Simulation summary

- vapor-phase elimination of atomic Br from MoBr5 to give MoBr4: r2SCAN-D4//ωB97X-D3(BJ) (remark: not checked against measurements) bond cleavage energy at 0 K 1.42 eV
- gas-phase dissociation ScMe2(OH) → ScMe2 + OH: PBE0-D3(BJ)//ωB97X-D3(BJ) (remark: not checked against measurements) bond cleavage energy at 0 K 5.33 eV
- gas-phase dissociation YH(NHMe)2 → Y(NHMe)2 + H: B2GP-PLYP-D3(BJ)//ωB97X-D3(BJ) (remark: not checked against measurements) bond cleavage energy at 0 K 2.93 eV
- the gas-phase dissociation SiH2BrI → SiH2Br + I: r2SCAN-D4//ωB97X-D3(BJ) (remark: not checked against measurements) bond cleavage energy at 0 K 3.03 eV
- the gas-phase dissociation CoHCl2 → CoHCl + Cl: B2GP-PLYP-D3(BJ)//ωB97X-D3(BJ) (remark: not checked against measurements; spin-contaminated) bond cleavage energy at 0 K 2.36 eV
- vapor-phase elimination of atomic Cl from CoFCl to give CoF: CCSD(T)//ωB97X-D3(BJ) (remark: not checked against measurements; a ground state's spin is unsure) bond cleavage energy at 0 K 4.44 eV
- the gas-phase dissociation PdOCl → PdO + Cl: ωB97M-V//ωB97X-D3(BJ) (remark: not checked against measurements) bond cleavage energy at 0 K 2.86 eV
- gas-phase dissociation Ti(NCO)(OMe)3 → Ti(OMe)3 + NCO: r2SCAN-D4//ωB97X-D3(BJ) (remark: not checked against measurements) bond cleavage energy at 0 K 4.52 eV
- gas-phase dissociation TiCl3(SMe) → TiCl3 + SMe: PBE0-D3(BJ)//ωB97X-D3(BJ) (remark: not checked against measurements) bond cleavage energy at 0 K 2.62 eV
- unimolecular gas-phase decomposition of CoF(NH2) to CoF + NH2: CCSD(T)//ωB97X-D3(BJ) (remark: not checked against measurements; a ground state's spin is unsure) bond cleavage energy at 0 K 3.71 eV
- unimolecular gas-phase decomposition of S(NH2)2 to H2NS + NH2: B2GP-PLYP-D3(BJ)//ωB97X-D3(BJ) (remark: not checked against measurements) bond cleavage energy at 0 K 2.42 eV
- the gas-phase dissociation Mo(NCMe)2 → Mo(NCMe) + MeCN, NCMe: acetonitrile: PBE0-D3(BJ)//ωB97X-D3(BJ) (remark: not checked against measurements) bond cleavage energy at 0 K 0.23 eV
- the gas-phase dissociation SiCl3(OCH2CF3) → SiCl3 + OCH2CF3: r2SCAN-D4//ωB97X-D3(BJ) (remark: not checked against measurements) bond cleavage energy at 0 K 4.66 eV
- the gas-phase dissociation iBu → C3H6 + CH3, parent molecule: isobutyl radical: PBE0-D3(BJ)//ωB97X-D3(BJ) (remark: not checked against measurements) bond cleavage energy at 0 K 1.05 eV
- gas-phase dissociation GeEtCl3 → GeCl3 + C2H5: B2GP-PLYP-D3(BJ)//ωB97X-D3(BJ) (remark: not checked against measurements) bond cleavage energy at 0 K 3.26 eV
- Rh–OH bond cleavage in gas-phase Rh(OH): r2SCAN-D4//ωB97X-D3(BJ) (remark: not checked against measurements; a ground state's spin is unsure; an atom's spin-orbit lowering may be too small) bond cleavage energy at 0 K 3.05 eV
- gas-phase dissociation GeH3Ph → GeH2Ph + H: r2SCAN-D4//ωB97X-D3(BJ) (remark: not checked against measurements) bond cleavage energy at 0 K 3.37 eV
- gas-phase dissociation InH(NEtMe) → In(NEtMe) + H: CCSD(T)//ωB97X-D3(BJ) (remark: not checked against measurements) bond cleavage energy at 0 K 1.02 eV
- gas-phase dissociation Et2S2 → CH3CH2SSCH2CH2 + H, parent molecule: diethyl disulfide: ωB97M-V//ωB97X-D3(BJ) (remark: not checked against measurements) bond cleavage energy at 0 K 4.26 eV
- gas-phase dissociation AlH(OMe)2 → Al(OMe)2 + H: PBE0-D3(BJ)//ωB97X-D3(BJ) (remark: not checked against measurements) bond cleavage energy at 0 K 3.45 eV
- gas-phase dissociation ZrCl3(OMe) → ZrCl2(OMe) + Cl: r2SCAN-D4//ωB97X-D3(BJ) (remark: not checked against measurements) bond cleavage energy at 0 K 5.03 eV
- gas-phase dissociation HfEtCl3 → HfCl3 + C2H5: r2SCAN-D4//ωB97X-D3(BJ) (remark: not checked against measurements) bond cleavage energy at 0 K 2.97 eV
- gas-phase dissociation Ru(CO)4(PMe3) → Ru(CO)4 + PMe3: PBE0-D3(BJ)//ωB97X-D3(BJ) (remark: not checked against measurements) bond cleavage energy at 0 K 2.02 eV
- gas-phase dissociation HCOOMe → O2CH + CH3, parent molecule: methyl formate: r2SCAN-D4//ωB97X-D3(BJ) (remark: not checked against measurements) bond cleavage energy at 0 K 3.35 eV
- gas-phase dissociation Ru(cod)(CO)2 → Ru(CO)2 + cod, cod: 1,5-cyclooctadiene: B2GP-PLYP-D3(BJ)//ωB97X-D3(BJ) (remark: not checked against measurements) bond cleavage energy at 0 K 2.99 eV
- the gas-phase dissociation CHF2CF2 → C2F4 + H, parent molecule: 1,1,2,2-tetrafluoroethyl radical: B2GP-PLYP-D3(BJ)//ωB97X-D3(BJ) (remark: not checked against measurements) bond cleavage energy at 0 K 2.13 eV
- vapor-phase elimination of atomic F from SnH2F to give SnH2: PBE0-D3(BJ)//ωB97X-D3(BJ) (remark: not checked against measurements) bond cleavage energy at 0 K 3.84 eV
- unimolecular gas-phase decomposition of FeH2(CO)4 to FeH2(CO)3 + CO: PBE0-D3(BJ)//ωB97X-D3(BJ) (remark: not checked against measurements) bond cleavage energy at 0 K 2.00 eV
- gas-phase dissociation Ge(SiMe3)Cl3 → GeCl3 + SiMe3: PBE0-D3(BJ)//ωB97X-D3(BJ) (remark: not checked against measurements) bond cleavage energy at 0 K 3.32 eV
- the gas-phase dissociation ZrCp → Zr + Cp: ωB97M-V//ωB97X-D3(BJ) (remark: not checked against measurements; a ground state's spin is unsure; an atom's spin-orbit lowering may be too small) bond cleavage energy at 0 K 3.98 eV
- vapor-phase elimination of atomic H from IrHCl2 to give IrCl2: r2SCAN-D4//ωB97X-D3(BJ) (remark: not checked against measurements) bond cleavage energy at 0 K 2.84 eV
- gas-phase dissociation ZrCp(NH2)2 → Zr(NH2)2 + Cp: PBE0-D3(BJ)//ωB97X-D3(BJ) (remark: not checked against measurements; a ground state's spin is unsure) bond cleavage energy at 0 K 4.54 eV